DFT results

CF3C(O)CC(CF3)O* fragmentation step giving CC(CF3)O* + CF3CO* on an Ru(0001) slab by harmonic transition-state theory on RPBE//rev-vdW-DF2 => log10 of the rate constant of the forward reaction in s⁻¹ at 200 °C 6.3, log10 of the rate constant of the forward reaction in s⁻¹ at 300 °C 7.5, log10 of the rate constant of the forward reaction in s⁻¹ at 400 °C 8.3, log10 of the reverse reaction rate per site in s⁻¹ at unit coverages and 300 °C 4.4